Simulation summary

rev-vdW-DF2 gives SiF3(a) → SiF2(a) + F(a) on the Si-terminated (112) face of the tetragonal polymorph of WSi2 (remark: the saddle has no imaginary mode on a rigid slab) a d(Si–F) at the transition state for the bond being cleaved of 1.70 Å, a Bader charge on the adsorbate in the transition state (net) of -0.42 e and a ZPE correction to the forward barrier of -0.02 eV.